First-principles data

rev-vdW-DF2 gives Co/Si-terminated CoSi(100) with adsorbed SiFI a shortest Si–Co bond length between adsorbate and surface of 2.21 Å, a shortest Si-Si bond length at the adsorbate/surface interface of 2.65 Å, a shortest I–Co bond length between adsorbate and surface of 2.61 Å, a shortest I–Si bond length between adsorbate and surface of 3.11 Å, an internal F-Si bond length of the adsorbate of 1.62 Å and an internal Si-I bond length of the adsorbate of 2.77 Å.
rev-vdW-DF2 predicts that the CCHCH(O)CHCHCH ring adsorbed on W(110) has a q_Bader(ads) of -2.02 e, an adsorbate-induced work function change, one adsorbate per 1.14 nm² of -0.66 eV and a wavenumber of the stiffest harmonic adsorbate mode of 3057 1/cm.
PBEsol on rescaled r²SCAN geometries predicts that a suspended (111)-oriented film, 1.09 nm in thickness, of ruthenium monosilicide (RuSi) (#221) (13-layer slab, Si-terminated on both sides) has a DOS at EF of 0.184 states/(eV atom).
ωB97M-V/SMD//B3LYP-D4 with 12 explicit outer waters predicts that the aqueous species Cu(C6H4O2)2²⁻ (square planar, doublet, ligand bound by 4 phenolic O; ligand, in any protonation state: catecholate) has a sum of IAO charges on the outer-shell water molecules of -0.64 e.
DFT-r2SCAN predicts that Bi at the Al position in corundum (Al2O3) (charge 0, atom: O with 4 Al at 1.87 to 2.05 Å, 3.1 Å from the defect) has an O Bader charge q (ground state) of -1.67 e and a Δq_Bader(O) relative to the pristine bulk of 0.00 e.
ωB97X-D3(BJ) gives gaseous MnCl(CO)4⁻ (doublet, anion of: tetracarbonylchloromanganese) an energy of zero-point vibrations of 0.942 eV.
ωB97X-D3(BJ) gives the gas-phase formation of Pt(CH3O)Cl(CO)2 and HCl from PtCl2(CO)2 and CH3OH by protonolysis a distance between the Pt and Cl atoms of the reacting bond in the first reactant of 2.28 Å, a Mayer bond order (MBO) of the reactive Pt–Cl bond in the first reactant of 0.81, a net charge on the Pt atom in reactant 1 by Hirshfeld partitioning of 0.33 e, an internuclear distance of the reacting H–O bond in the second reactant of 0.96 Å and a MBO of the reacting H–O bond in reactant 2 of 0.98.
RPBE-D3//r²SCAN+rVV10 predicts that O3/bixbyite-In2O3(111) (clean surface) (coverage 0.56 per nm², reacted: split into O2 (on In) and O (on In and O), 1 O-O bond opened) (remark: other products may be lower) has an E_ads for reactive adsorption from the gas phase (negative if exothermic) of -0.58 eV.
RPBE//r²SCAN+rVV10 predicts that pristine a-InGaZnO4 after substitution of S for 1.7 O/nm² (1.16 nm² slab cell) (remark: one patch of a glass that a learned potential made) has a shift of the vacuum level from the unmodified surface, relative to the potential deep in the slab of 0.10 eV.
a collision-limit estimate on PBE0-D3(BJ) predicts that the gas-phase reaction CuCl(CNMe) → CuCl + CNMe (CNMe: methyl isocyanide) (remark: not checked against measurements) has a log10(k∞,max/s⁻¹) at 200 °C of -6.7, a log10(k∞,max/s⁻¹) at 300 °C of -2.4 and a log10(k∞,max/s⁻¹) at 400 °C of 0.6.
ωB97M-V//PBE0-D3(BJ) gives the gas-phase reaction RhCp(CO)2 + H2 → RhH(CO)2 + CpH (remark: not checked against measurements; the saddle lies below the separated products; oxidative addition wasn't searched) a ΔH‡ (298 K), one step, relative to separated reactants of 153.9 kJ mol⁻¹, a one-step Gibbs free energy barrier at 298 K and 1 bar relative to the separated reactants of 187 kJ mol⁻¹, a one-step Gibbs free energy barrier at 500 K and 1 bar relative to the separated reactants of 211 kJ mol⁻¹ and a one-step Gibbs free energy barrier at 700 K and 1 bar relative to the separated reactants of 236 kJ mol⁻¹.
HISS predicts that a regular O atom near the interface of amorphous Al2O3 on bixbyite In2O3(001) (5.1 Å into the amorphous Al2O3 from interface 2, total charge +1, reaction: O-H → H on another O, sought towards the channel's middle) (remark: one path at one site in one model; the reactants have a lower arrangement; not checked against measurements) has an Ea,fwd of 0.51 eV and a reaction energy ΔEr (EFS − EIS) of 0.09 eV.
r²SCAN+SOC predicts that BaPPt (#198) (r2SCAN-optimized geometry) has a ρλ at constant λ of 59.0 ×10⁻¹⁶ Ω m².
HSE06 on r²SCAN+rVV10 geometries predicts that Zn and Hf co-doped wurtzite GaN (25% and 25% of cation sites, respectively) (zero pressure, single Ga24Zn12Hf12N48 SQS realization, uniform (no nucleation or domain walls) switching through the layered hexagonal structure) (remark: not checked against measurements) has a switching barrier Eb of 193.2 meV per formula unit.
r²SCAN-D4//ωB97X-D3(BJ) gives e + HfH3(SH) → H + HfH2(SH)+ + 2e (dissociative ionization, gas phase) (remark: not checked against measurements) a thermodynamic energy threshold E_thr at 0 K of 10.42 eV.
ωB97M-V/SMD//B3LYP-D4 predicts that the aqueous cleavage of the Si-N bond of SiF3-N(SiH3)2 (a cluster model of silicon nitride) by water (helped by HF) (3 further explicit waters, etchant at 1 mol/L, associative path) (remark: this method missed its lab check) has a G(INT4, adduct) − G(separated reactants) at 25 °C of -18.1 kJ mol⁻¹, a Gibbs energy of the fifth transition state relative to the separated reactants (Si-F breaks and 2 H transfers, 25 °C) of 38.9 kJ/mol, a ΔG for forming the fifth intermediate, an adduct, from the separate reactants at 25 °C of 16.8 kJ mol⁻¹, a ΔG(TS6, Si–N cleavage) vs. separated reactants at 25 °C of 20.3 kJ mol⁻¹ and a relative Gibbs energy of the post-reaction complex (25 °C, separated reactants as zero) of -9.4 kJ mol⁻¹.
ωB97M-V/SMD//B3LYP-D4 gives the aqueous cleavage of the Ga-As bond of Ga(OH)2(H2O)-AsH2 (a cluster model of GaAs) by HF (3 further explicit waters, etchant at 1 mol/L, a path on which the metal first binds the new group) (remark: this method missed its lab check; includes the metal's uptake of water; the metal may hold too few waters) a G_rel of the reactant complex (RC) at 25 °C, with the infinitely separated reactants set to zero of -6.1 kJ mol⁻¹, a free energy of the Ga–F bond-forming transition state TS1 relative to the isolated reactants at 25 °C of 31.0 kJ mol⁻¹, a ΔG(INT1) at 25 °C relative to separated reactants (scissile bond intact, incoming non-water ligand coordinated to the metal) of -27.2 kJ mol⁻¹, a Gibbs free energy of the second transition state (H transfer) relative to the separated reactants at 25 °C of 53.2 kJ mol⁻¹, a G(INT2) − G(separated reactants) at 25 °C (bond intact, new non-aqua ligand on the metal) of -0.1 kJ mol⁻¹ and a ΔG(TS3, Ga–As cleavage) vs. separated reactants at 25 °C of 1.7 kJ mol⁻¹.
LAK on r²SCAN geometries predicts that an O atom (neighbours Ga at 1.88 Å (which has 4 O), Zn at 2.05 Å (4 O), Zn at 2.10 Å (5 O), Zn at 2.14 Å (5 O); 2.47 Å from the defect) at an O vacancy (charge +1; the missing O was bonded to 3 Ga; nearest metals Ga at 1.7 Å, Ga at 1.7 Å, Zn at 3.1 Å, Ga at 3.3 Å and Zn at 3.3 Å) in amorphous In-Ga-Zn oxide (In:Ga:Zn = 1:3:2) (remark: a learned potential made the glass; this form is never the stable one in HSE06) has a s-orbital spin population in the atom's PAW sphere of 0.006 electrons and a np↑ − np↓ within the atomic PAW sphere of 0.053 electrons.
r²SCAN+rVV10 gives Ti(NEtMe)4 adsorbed on bare Cu(111) (coverage 0.67 per nm², intact) a shortest bond from adsorbate Ti to surface Cu of 3.23 Å, a shortest bond from adsorbate N to surface Cu of 2.19 Å, a largest adsorption-induced change in Ti-N bond length of 0.120 Å, a largest adsorption-induced change in C-N bond length of 0.026 Å and a largest adsorption-induced change in C-H bond length of -0.012 Å.
PBEsol on r²SCAN geometries gives one excess Rh atom in hydrogenated a-SiCN at 39 at.% H (mean of per-cell minimum-energy sites) (remark: not checked against measurements; the glass is a bond-switching model) an E(−1/+1) - E_VBM of 1.66 eV.
PBE0-D3(BJ)/SMD//B3LYP-D4 with no outer waters and a literature proton hydration energy gives the aqueous reaction of [GeF3(OH)2]⁻ with H2O to give [GeF3(OH)3]²⁻ and H⁺ (remark: the same calculation in ωB97M-V/SMD missed its lab check; the method's mean absolute error on like measurements is 4.1 log units) an ionisation constant pKa at 25 °C of 15.4.
PBEsol on HSE06 geometries gives Pt on Si's site next to interstitial F in diamond cubic Si (Fd-3m) (charge 0, spin 1/2, about Cs symmetry, nucleus: Si with 4 Si at 2.34 to 2.37 Å, 4.02 Å from the atom with the most spin, mean of 2 alike) (remark: not a gapped ground state in this method; sensitive to the k-mesh; the isotropic part lacks core polarization) a Si-29 contact hyperfine constant of -10.4 MHz and an anisotropic part b of the silicon-29 hyperfine interaction (where A∥ = a + 2b) of -2.42 MHz.
transition-state theory on rev-vdW-DF2//r²SCAN+rVV10 predicts that the reaction GeCl4 → GeCl3* + Cl* on bare (100)-oriented Ge surface reconstructed into a p(2×2) pattern of tilted dimers (at a gas pressure of 10 Pa, in a 1.28 nm² simulation cell) (remark: this method missed its lab check on sticking probabilities; a lower path may exist) has an Arrhenius activation energy at 250 °C, relative to the adsorbed state of 0.20 eV, a log10(k/s⁻¹) from the adsorbed state at 250 °C of 10.2, a log10 of the backward rate constant (s⁻¹) at 250 °C of -8.0 and a log10 of the reactive uptake coefficient at 250 °C of -2.5.
RPBE//rev-vdW-DF2 predicts that an adlayer of atomic Si on Si-terminated ZrSi2(021) (axes c < a < b) (slab cell with a surface area of 0.92 nm²) (remark: not checked against measurements; lies above a mixture of thinner and denser layers in rev-vdW-DF2) has an average formation energy per adsorbate with respect to SiH4 and H2 gases, 4.4 adsorbates/nm² of -0.16 eV, an average formation energy per adsorbate with respect to SiH4 and H2 gases, 7.6 adsorbates/nm² of -0.09 eV, an average formation energy per adsorbate with respect to SiH4 and H2 gases, 8.7 adsorbates/nm² of -0.04 eV and an average formation energy per adsorbate with respect to SiH4 and H2 gases, 13.1 adsorbates/nm² of 0.02 eV.
r²SCAN on r²SCAN+rVV10 geometries predicts that one H2O molecule in Si32P4O74 model of phosphosilicate glass with one phosphorus atom per eight silicon atoms (bottleneck of one cell, ring = 7 Si + 2 P + 9 O, d(bottleneck center–nearest atom) = 2.13 Å in the unperturbed host, guest–host d_min = 1.72 Å for H···O) (remark: not checked against measurements; the glass is a bond-switching model) has a gas permeation barrier, taken as the maximum insertion energy along the easiest path through the glass with respect to the free gas of 0.16 eV and a percolation barrier for diffusion through the glass, measured from the deepest site of 0.57 eV.
CCSD(T)//ωB97X-D3(BJ) predicts that the gas-phase ion-pair formation e⁻ + TaO → Ta⁺ + O⁻ + e⁻ (remark: not checked against measurements; some of this molecule's thresholds have a large triples correction; an atom's spin-orbit lowering may be too small) has a thermodynamic energy threshold E_thr at 0 K of 14.23 eV.
PBEsol on r²SCAN geometries gives Cd replacing Al at the I2 fault, (0001) plane, in aluminium nitride (AlN) (#186) (charge state -1) (remark: not checked against measurements) a dopant segregation energy at the site closest to the fault plane, taken from the side of the polar fault with the lower dopant energy, negative values meaning segregation is favored of 0.034 eV and a minimum segregation energy over sites near the planar fault, for the side of the polar fault on which the defect has the lower energy, negative if bound to the fault of -0.062 eV.
harmonic transition-state theory on RPBE//rev-vdW-DF2 gives dissociation of adsorbed MoOCl2 into MoOCl* and Cl* on Si-terminated Mo5Si3(110) (remark: the barrier may be too low, as DFT didn't follow the whole path; the saddle is mainly another motion than the bond's breaking) a log10 of the forward rate coefficient in s⁻¹ at 200 °C of 8.8, a log10 of the forward rate coefficient in s⁻¹ at 300 °C of 9.7, a log10 of the forward rate coefficient in s⁻¹ at 400 °C of 10.3 and a log10 kb (s⁻¹ per site, unit coverages) at 300 °C of 7.7.
r²SCAN-D4//ωB97X-D3(BJ) predicts that the gas-phase dissociative ionization e⁻ + YCl3(NCMe) → YCl2(NCMe)⁺ + Cl + 2 e⁻ (NCMe: acetonitrile) (remark: not checked against measurements) has a thermodynamic energy threshold E_thr at 0 K of 10.82 eV.
HSE06 on r²SCAN geometries gives a Zn atom (bonded to 4 O; 2.51 Å from the defect) (the higher in coupling of 2 such) at interstitial H (charge -1; as a hydroxyl; nearest metals Zn at 2.5 Å, Zn at 2.5 Å, Zn at 2.6 Å, Zn at 2.6 Å and Zn at 3.1 Å) in Ga-Zn-O in the amorphous phase (Ga:Zn at. ratio 1:5) (remark: such values missed their lab check; a learned potential made the glass; metals trap two of the electrons, and in HSE06 such forms are almost never as stable as charge +1; includes a lasting rearrangement of the glass; the sign means little, as η is near 1) a ⁶⁷Zn quadrupolar coupling constant C_Q of 26.6 MHz.
DFT-PBEsol gives Mn migration by the interstitial mechanism in β-Ga2O3 (C2/m) (path: the lowest for long-range travel along one line, charge +3) (remark: not checked against measurements) a diffusion barrier of 0.47 eV.
RPBE//rev-vdW-DF2 gives SiCl4(ads) → SiCl3(ads) + Cl(ads) on MoSi2(112) (tetragonal, Si termination, N precoverage 7.3 nm⁻²) (slab cell with a surface area of 1.24 nm²) (remark: the layer has a lower arrangement that the search missed; the surface itself rearranges; may include a further rebuilding of the surface) a saddle-point energy with respect to the gaseous reactant of 1.31 eV and a ΔΔE_TS (covered − clean, each vs. gas phase) of -0.04 eV.